CCSD(T)//ωB97X-D3(BJ) predicts that the gas-phase ion-pair formation e⁻ + MoCpMe(CO) → MoCpMe⁻ + CO⁺ + e⁻ (remark: not checked against measurements; some of this molecule's thresholds have a large triples correction; a ground state's spin is unsure) has a minimum energy thermochemically required for the reaction at 0 K of 14.85 eV.

r²SCAN ΔSCF predicts that an In atom (with a share of the trapped electrons; neighbours O at 2.05, 2.15, 2.39 and 2.60 Å; nearest metal Zn at 2.55 Å; 3.89 Å from the defect) at an O vacancy holding one H (charge -1; as H on metal; the missing O was bonded to 3 In and 1 Zn; nearest metals In at 2.0 Å, Zn at 2.4 Å, In at 2.4 Å, In at 2.5 Å and Zn at 2.9 Å) in a-InGaZnO (In:Ga:Zn = 2:1:3) (remark: not checked against measurements; a learned potential made the glass; metals trap two of the electrons, and in HSE06 such forms are almost never as stable as charge +1; includes a lasting rearrangement of the glass; without the cell's charged background, about 0.2 eV higher per unit of positive charge) has a core-electron binding energy shift ΔCEBE of In 3d from the In mean in the defect-free film of -0.07 eV.

RPBE//rev-vdW-DF2 gives the reaction AlH(CH3)2* → Al(CH3)2* + H* on Al-terminated θ-CuAl2(001) precovered with 2.2 hfac per nm² (1.83 nm² cell, hfac: hexafluoroacetylacetonate) (remark: the layer rearranges into a lower form than its reference; the layer has a lower arrangement that the search missed; counts from the reactant's rearranged layer; the search may have missed a lower arrangement of the layer) an E_a from the adsorbed reactant of 0.61 eV and an activation energy of the reverse reaction from the separately adsorbed products of 0.24 eV.

r²SCAN+rVV10 on rev-vdW-DF2 geometries predicts that an ordered monolayer of the carboxylic acid C13H23F3O2 (R-COOH → RCOO* + H*, R = 12,12,12-trifluorododecyl, H* on a surface anion) on clean monoclinic HfO₂(001) (3.79 × 10¹⁴ molecules/cm², 1 per cell) (remark: this kind of calculation missed its lab check; such changes were mostly too negative; the surface may rebuild to a lower form; includes a rearrangement of the surface) has a vacuum level shift ΔE_vac on coating, excluding band bending of -0.76 eV.

r²SCAN+rVV10 predicts that the band of the rock of CH2 bonded to two C (mixed with the rock of CH2 bonded to C and N; the higher in wavenumber of 2 such; 2 modes per cell) at the reacting site after the step O-H* + SiMe3(NC4H8) → O-SiMe2(NC4H8)* + CH4 on amorphous SiO₂ with 4.1 OH/nm² (1.5 nm² surface cell) (remark: one small patch, and a learned potential made the glass; the product may have lower forms) has an assigned motion's contribution to the vibrational band of 33 %.

rev-vdW-DF2 predicts that O₂* → 2 O* on Me-amd-precovered Ir(111) (2.5 Me-amd nm⁻²) (1.61 nm² cell, Me-amd: N,N'-dimethylacetamidinate) (remark: this method missed its lab check on clean surfaces' barriers; an adsorbed state may be short-lived) has an E_a from the adsorbed reactant of 0.05 eV.

HSE06 gives a beryllium atom occupying a boron lattice site neighboring an aluminum atom occupying a boron lattice site in hexagonal BN (at the measured lattice, charge +1, spin 1, about C1 symmetry, nucleus: B with 3 N at 1.42 to 1.44 Å, 3.18 Å from the atom with the most spin) (remark: in a test radical the isotropic part was over 25% off the all-electron value) a ¹¹B isotropic HFCC of -11.1 MHz and a dipolar hyperfine coupling T of ¹¹B (A∥ = a_iso + 2T) of -1.83 MHz.

LDA gives Zr-doped layered hexagonal Al₀.₇₅Sc₀.₂₅N with charge-compensating cation vacancies (Zr on 6.25%, vacancies on 2.08% of cation sites), layers held flat (on a wurtzite-phase (0001) template at 0% epitaxial strain, single quasirandom Al₃₂Sc₁₂Zr₃N₄₈ supercell) (remark: not checked against measurements) a unit-cell edge length a of 3.260 Å and a c-axis lattice constant of 4.429 Å.

HSE06 gives Al on Zr's site next to N on O's site in monoclinic ZrO2 in P21/c (charge +1, spin 1/2, on the O site with 3 Zr at a mean 2.09 Å, about C1 symmetry, nucleus: N with 1 O at 1.39 Å, 1 Al at 1.93 Å and 1 Zr at 2.24 Å, part of the defect and with the most spin) (remark: this charge is never the stable one) a smallest-magnitude principal value of the ¹⁴N hyperfine tensor of -7.91 MHz, a ¹⁴N principal hyperfine coupling constant (middle by magnitude) of -10.6 MHz, an A(¹⁴N) principal value (largest in magnitude) of 115 MHz and a core contribution to A_iso(¹⁴N) of -41.5 MHz.

harmonic transition-state theory on optB88-vdW//rev-vdW-DF2 gives the reaction SiH₂Cl₂* → SiHCl₂* + H* on Si-terminated tetragonal WSi₂(112) precovered with 9.6 CO per nm² (supercell area of 1.24 nm²) (remark: the same calculation in rev-vdW-DF2 missed its lab check on clean surfaces' barriers; the layer has a lower arrangement that the search missed; the surface itself rearranges; counts from the reactant's rearranged layer; the top may be too high, as its layer is in a higher form than the reactant's; the search may have missed a lower arrangement of the layer; may include a further rebuilding of the surface; the layer is metastable; only an estimate, as no saddle converged) a common logarithm of the reaction probability per surface collision from the gas phase at 300 °C, layer blocking not included of -18.8.

r²SCAN+rVV10 on rescaled r²SCAN geometries gives migration of the nitrogen interstitial in Ni-Al compound Ni₂Al₃ in P3̄m1, No. 164 (remark: not checked against measurements; the lowest interstitial has a host atom off its site, which may take a high barrier to reach; in the undisturbed crystal it would dissolve less, bind to vacancies more strongly and perhaps move faster; the barrier within one plane is at rougher settings; one hop wasn't confirmed by a DFT saddle, so a barrier may be higher; reaching this path from the most stable site may cost more) a diffusion barrier in the (001) plane without zero-point correction of 0.72 eV and an E_m in the (001) plane (incl. r2SCAN ZPE) of 0.70 eV.

r²SCAN+rVV10 predicts that FE PbZr₀.₅Ti₀.₅O₃ (tetragonal, P4mm, (001) orientation) between the Co-terminated faces of two CoAl(001) electrodes shorted together (17 cation planes thick, ending in (Zr,Ti)O2, ordered alloy, CsCl-type CoAl strained to fit the film, abrupt single-domain model) (remark: not checked against measurements; sensitive to spin; a band edge is near the Fermi level in r2SCAN+rVV10, so carriers may spill into the film) has an electric field in the film perpendicular to the interfaces (positive in the polarisation direction) of -3.9 MV/cm.

r²SCAN+rVV10 on r²SCAN geometries gives the recoil ejection of Mg from the surface of MgO(100) after 5.7 per nm² O-to-2 F replacements on the bare surface (out-of-plane outward kick to Mg, surface bonds 3 Mg-O and 2 Mg-F, 2.27 Å below the highest atom, 1.41 nm² cell, T 0 K) (remark: not checked against measurements) a neutral Mg removal energy at frozen geometry of 11.75 eV.

HSE06 on r²SCAN+rVV10 geometries predicts that monoclinic HfO₂:(N,H) (P21/c, N on 1.56% and H on 1.56% of anion sites) (σ = 0, Hf₃₂O₆₂NH supercell) (remark: not checked against measurements) has a ΔE relative to the polar Pca2_1 phase of -77.5 meV per formula unit.

r²SCAN ΔSCF predicts that Al on Hf's site next to Si on Hf's site in HfZrO4 in Pc (polar orthorhombic phase, Hf and Zr in alternate (001) planes, charge -1, atom: Al with 6 O at 1.88 to 2.01 Å, part of the defect) (remark: such values missed their lab check, which had only other elements) has an Al 2p BE shift referenced to the aluminum-on-hafnium defect with charge -1 of -0.16 eV, an initial-state contribution to the Al 2p core-level shift relative to substitutional Al on the Hf site in charge state -1 of -0.21 eV and a final-state relaxation contribution to the Al 2p BE shift (reference: Al on the Hf sublattice at charge -1) of 0.05 eV.

harmonic transition-state theory on RPBE//rev-vdW-DF2 predicts that the reaction HfCp2N* → HfCp2* + N* on Hf/N-terminated HfN(100) (remark: an adsorbate's ring lies on the surface, and has nearly left its metal; the barrier may be far too high, as the path may not begin at the reactant's lowest pose) has a log₁₀ of the forward rate constant k_f (s⁻¹) at 200 °C of -15.6, a log₁₀ of the forward rate constant k_f (s⁻¹) at 300 °C of -10.7 and a log₁₀ of the forward rate constant k_f (s⁻¹) at 400 °C of -7.3.

HSE06 predicts that As-doped wurtzite Al₀.₆₇Sc₀.₃₃N (8.33% anion substitution) (fully relaxed Al₃₂Sc₁₆N₄₄As₄ supercell, one special quasi-random structure) (remark: the same calculation in r2SCAN+rVV10 missed its lab check) has a kt² of 8.4 %.

LAK on r²SCAN geometries predicts that an O atom (bonded to 1 In and 3 Zn at 1.90 to 2.07 Å) in a-InGaZnO (In:Ga:Zn = 1:3:6) (quenched structure 7, no defects) (remark: such values missed their lab check; a learned potential made the glass) has a ¹⁷O NMR quadrupolar coupling parameter C_Q of -1.19 MHz.

r²SCAN gives GaAlAs₂ in the P-4m2 structure with 6.25% substitution of Ga by Mg (6.8×10²⁰ cm⁻³) (ordered alloy supercell, periodic charge-neutral doping, pristine r2SCAN lattice constants) (remark: not checked against measurements) a mean linear eigenstrain of the cell of 0.158 %, a c-axis lattice strain upon cell relaxation of 0.187 %, a lattice strain perpendicular to the c axis upon cell relaxation of 0.143 %, a linear lattice dilation per unit dopant density of 2.31 Å3 and a theoretical energy gap change attributable purely to doping-induced lattice strain of -0.016 eV.

LAK ΔSCF on r²SCAN geometries gives a Ga atom (with a share of the trapped electrons; neighbours O at 1.90, 1.92 and 1.93 Å; nearest metal Ga at 2.42 Å; 1.56 Å from the defect) at an O vacancy with one H 2.1 Å away (charge -1; as H on metal; the missing O was bonded to 3 Ga; the metals nearest to the vacant site are Ga at 1.4 Å, Ga at 1.6 Å, Ga at 2.2 Å, Ga at 3.2 Å and Ga at 3.6 Å) in Ga₂O₃ in the amorphous state (remark: not checked against measurements; a learned potential made the glass; metals trap two of the electrons; without the cell's charged background, about 0.2 eV higher per unit of positive charge) a core-electron binding energy shift ΔCEBE of Ga 2p from the Ga mean in the defect-free film of -0.51 eV.

HSE06 predicts that a P_Si substituent at a Si dangling-bond site with three N back-bonds near the Si₃N₄/polar-Al₀.₂₅Ga₀.₇₅N interfaces (1.0 Å inside the a-Si₃N₄ layer, measured from interface 2 with the N-face (0001̄) of Al₀.₂₅Ga₀.₇₅N) (remark: one site in one model; this method missed its lab check) has an isotropic hyperfine constant a_iso for P3̄1 on the atom carrying the most spin, charge state -1 of 176.2 MHz.

harmonic transition-state theory on rev-vdW-DF2 predicts that the reaction HCHO* → HCO* + H* on Rh(111) precovered with 11.9 F per nm² (1.01 nm² cell) (remark: this method missed its lab check on clean surfaces' barriers; the barrier may be too high, as the path starts above the reactants' lowest state; only an estimate, as no saddle converged) has a log₁₀ of the forward rate constant k_f (s⁻¹) at 200 °C of -0.2, a log₁₀ of the forward rate constant k_f (s⁻¹) at 300 °C of 2.1 and a log₁₀ of the forward rate constant k_f (s⁻¹) at 400 °C of 3.8.

r²SCAN with half a core hole predicts that an O atom (neighbours Ga at 1.85 Å (which has 4 O), Ga at 1.92 Å (5 O), Ga at 1.94 Å (4 O)) in a-In-Ga-O (cation ratio In:Ga = 1:5) (undefected host, quenched structure no. 2, broadening width 1 eV, energies corrected to reproduce the experimental peak in ZnO) (remark: not checked against measurements; a learned potential made the glass) has a X-ray absorption cross-section σ at O K-edge peak 1 of 2 of 1.31 Mb and a X-ray absorption cross-section σ at the 2nd of 2 O K-edge peaks of 0.65 Mb.

r²SCAN predicts that an Re atom occupying an Zr site in amorphous Ni₅₀Zr₅₀ (avg. over sites) (remark: this method missed its lab check; a learned potential made the glass; some hops differ from the host atom's; only 1 site gave a value; sites were chosen for an easy hop of the host's atom) has a relative activation energy for vacancy hopping vs Zr (barrier difference less binding) of 1.02 eV.

ωB97M-V/SMD//B3LYP-D4 predicts that Si(OH)-CH₂ at a corner of Si₄(CH₂)₆ (other corners bearing H, cluster model of SiC) + OH⁻ in water, Si-C bond cleavage (with 3 extra explicit water molecules and 1 M etchant, via an associative route) (remark: this method missed its lab check) has a largest free energy barrier at 25 °C measured from the reactants or any preceding minimum of 125.5 kJ mol⁻¹, a log10 k (Eyring, per bond, k in s⁻¹, 25 °C, 1 M etchant) of -9.2 and an Eyring log(k_2/M⁻¹ s⁻¹) per bond at 25 °C and infinite dilution of -9.2.

r²SCAN on r²SCAN+rVV10 geometries gives reacted SiH3Cl (split into ClH2Si (on Co) and H (on Co)) on adsorbate-free Co (0001) facet (adsorption density 1.19 nm⁻²) (remark: other products may be lower) a post-adsorption work function φ of 4.85 eV.

harmonic transition-state theory on r²SCAN+rVV10//rev-vdW-DF2 gives the decomposition of SiFI₃* into SiI₃* and F* over Si/Ti-terminated TiSi₂(131) in the C54 phase (lattice constants ordered a < b < c) (remark: the same calculation in rev-vdW-DF2 missed its lab check on barriers; an adsorbate has partly split; close to its periodic image, so may depend on the cell's size; the path may rise further; it probably has a faster way to split; only an estimate, as no saddle converged) a log₁₀ of the forward rate constant k_f (s⁻¹) at 200 °C of 4.6, a log₁₀ of the forward rate constant k_f (s⁻¹) at 300 °C of 6.0 and a log₁₀ of the forward rate constant k_f (s⁻¹) at 400 °C of 6.9.

HSE06 on r²SCAN geometries gives a Ga atom (bonded to 4 O; 2.42 Å from the defect) at an O vacancy with two H 3.4 and 5.8 Å away (charge +2; as one H on metal and a hydroxyl; the missing O was bonded to 2 Ga and 1 Zn; the metals nearest to the vacant site are Ga at 1.7 Å, Ga at 2.0 Å, Zn at 2.2 Å, Ga at 3.3 Å and Zn at 3.4 Å) in amorphous Ga-Zn oxide (Ga:Zn = 2:1) (remark: such values missed their lab check; a learned potential made the glass; includes a lasting rearrangement of the glass) a ⁷¹Ga quadrupole coupling constant (C_Q) of 18.3 MHz.

TASK on r²SCAN geometries gives Si (Fd-3m) with N on 0.463% of the Si sites (2.3×10²⁰ cm⁻³) (periodic array of neutral dopants, at the undoped r2SCAN lattice, site symmetry 3m, no spin-orbit coupling) (remark: not checked against measurements; another form is close in energy, and other methods may prefer it) a VBM energy of the doped crystal relative to the pristine VBM, after alignment at the host cores of -0.006 eV, a Bloch character retained by the valence band edge of 93 %, a N contribution to the valence band maximum of 0.6 %, a spin splitting at the top of the valence band (E_minority − E_majority) of -0.013 eV, a CBM shift upon doping, with host-core alignment of -0.002 eV and an unfolded weight at the conduction band edge E_c of 81 %.

PBEsol gives the band of the umbrella of CH3 bonded to O (2 modes per cell) at the reacting site after the step N-H* + Si(nPr)(OMe)3 → N-Si(nPr)(OMe)2* + MeOH on β-Si₃N₄(0001) with NH₂ and NH coverages of 6.0 and 6.0 nm⁻² (1.5 nm² surface cell) (remark: such values missed their lab check in r2SCAN+rVV10; the product may have lower forms) an intensity-weighted harmonic frequency ΣI_iω_i/ΣI_i of 1404 1/cm.

PBEsol on HSE06 geometries gives a tellurium substitutional neighboring a sulfur substitutional in Si (net charge +1, electron spin 1/2, roughly Cs local symmetry) (remark: probably depends on the cell's size; sensitive to the k-mesh) an integrated spin density summed over all S sites of 0.03 electrons, an integrated spin density summed over all Si sites of 0.96 electrons and an integrated spin density summed over all Te sites of 0.01 electrons.

r²SCAN+rVV10 gives the reaction WF6 → WF5* + F* (dissociative adsorption) on Pt(111) surface, no adsorbates or surface termination groups (1.07 nm² supercell) (remark: its electronic state is in doubt) a change in activation energy on including ZPE, with the adsorbed state as the initial state of -0.02 eV, a zero-point energy correction to the transition-state energy relative to the separated reactants of -0.01 eV, a change in the pre-reaction adsorption energy on including ZPE of 0.00 eV and a zero-point energy correction to the reaction energy from the separated reactants to the product of -0.02 eV.